Computed values

optB88-vdW//rev-vdW-DF2 predicts that the reaction cyclo[CCH2CH(O)CHCHCH]* → cyclo[CCHCH(O)CHCHCH]* + H* on Mo(110) (remark: not checked against measurements) has a reaction energy at infinite separation of the adsorbed species of -0.23 eV.

RPBE//rev-vdW-DF2 gives Ru(C$_2$H$_5$)(CO)$_2$(ads) → Ru(CO)$_2$(ads) + C$_2$H$_5$(ads) on Ru(10$\bar{1}$5) (remark: this method puts whole depositions too far uphill) a reaction energy at infinite separation of the adsorbed species of -0.38 eV.

HSE06-D3(BJ)//r²SCAN+rVV10 gives the reaction O-H* + Ru(EtCp)2 → O-Ru(EtCp)* + EtCpH (Ru(EtCp)2 = bis(ethylcyclopentadienyl)ruthenium) at a full inhibitor layer of methanesulfonic acid (bound by MeSO3H + OH* → CH3SO3* + H2O; 3.4 per nm²) on amorphous SiO2 with 4.1 OH per nm² (1.45 nm² cell) (remark: not checked against measurements; one patch of a glass that a learned potential made; the slab has a lower form) an overall energy change of reaction from isolated reactants to isolated products of 1.81 eV.

optB88-vdW//r²SCAN+rVV10 gives the reaction HfCp(NMe2)3 → C11H22HfN3* + H* (by C-H scission; HfCp(NMe2)3 = (cyclopentadienyl)tris(dimethylamido)hafnium) at a full inhibitor layer of diethyl sulfide (bound by Et2S → C2H5S* + C2H5*; 2.7 per nm²), less one molecule per cell, on clean (110) surface of tungsten (cell footprint 1.48 nm²) (remark: not checked against measurements; the inhibitors move aside, over an unknown barrier) a ΔE$_r$ for forming the adsorbed products from the non-interacting reactants of -1.36 eV.